Computed values

N12 run on Ba4 In2 O1 (P21/m, no. 11), carbon on the oxygen site (CO), 1/4 substitution finished: density of states within about 0.4 eV of the Fermi level = 0.864 states/eV per atom
hybrid DFT (HSE06) run on In8 Mg2 Ni1 (P4/mmm, no. 123), neutral magnesium vacancy (VMg), periodic cell with 33 atoms finished: density of states within about 0.4 eV of the Fermi level = 0.350 states/eV per atom
DFT (r2SCAN) run on Pb5 S4 Se1 (I4/m, no. 87), (100) face, film thickness 9.4 Å finished: electron affinity = 3.33 eV
DFT (r2SCAN) run on Ag5 Cu2 (I4/mmm, no. 139), (101) face, film thickness 11.3 Å finished: work function = 4.25 eV
hybrid DFT (HSE06) run on F4 K1 Mn1 (P21/c, no. 14) finished: computed widest gap near the Fermi level = 3.712 eV, computed gap between filled and empty levels = 3.712 eV, largest spin moment on one atom = 3.783 μB; vs measured: ordered moment = 3.06 μB (for Mn, low temperature, neutron diffraction)
DFT (r2SCAN) run on Co1 Ge1 Mn1 (P31m, no. 157), neutral germanium vacancy (VGe) (next to 3 Co and 6 Mn), periodic cell with 27 atoms (remark: doubtful: it relaxed to a cell whose proportions differ from the given one's by over 8%) finished: density of states within about 0.4 eV of the Fermi level = 0.254 states/eV per atom, spin polarisation near the Fermi level = -1.82 %, net spin moment of the cell = 42.12 μB, largest spin moment on one atom = 3.758 μB
hybrid DFT (HSE06) run on B1 Cs1 F4 (Pnma, no. 62), (010) face, film thickness 8.7 Å finished: computed band gap = 8.89 eV
hybrid DFT (HSE06) run on O3 Se1 Sr1 (P21/m, no. 11), (001) face, film thickness 18.7 Å finished: surface energy = 0.25 J/m²
r2SCAN+D3(BJ)-ATM run on La2Y4Sn3O2 (I4/mmm) (remark: doubtful: the average over energy may be far from the value at the Fermi level itself, and can even change the other way) finished: density of states within about 0.4 eV of the Fermi level = 0.518 states/eV per atom
DFT (PBEsol) run on TiRh2Au6 (Immm) (remark: doubtful: the cell and its end members may not have kept one structure) finished: energy of mixing from TiRh8 and TiAu8 in the I4/mmm structure = 9.630 meV/atom
hybrid DFT (HSE06) run on Rb1 S2 Sc1 (R-3m, no. 166), (11-20) face, film thickness 9.5 Å finished: computed smallest direct gap = 2.751 eV
DFT (r2SCAN) run on Cd2 Th1 (P6/mmm, no. 191), (10-11) face, film thickness 10.6 Å finished: mean distance to the nearest neighbour = 3.049 Å, distance between the film's outermost nuclei = 8.725 Å, shortest distance between two atoms = 2.922 Å
hybrid DFT (HSE06) run on As1 Ba2 Bi1 Cd1 (Cmc21, no. 36), (110) face, film thickness 18.3 Å finished: mean distance to the nearest neighbour = 2.959 Å, distance between the film's outermost nuclei = 18.15 Å, shortest distance between two atoms = 2.642 Å
DFT (r2SCAN) run on In3 P2 Sb1 (P21, no. 4), germanium on the antimony site (GeSb), 1/4 substitution (remark: doubtful) finished: substitution energy = 0.74 eV
DFT (r2SCAN) run on 4Hb-TaSe2 (P63/mmc) finished: density of states within about 0.4 eV of the Fermi level = 0.526 states/eV per atom
r2SCAN+D4 run on Br3 Cu1 K2 (Pnma, no. 62), selenium on the bromine site (SeBr) (site 1 of 3), 1/24 substitution finished: substitution energy = 2.30 eV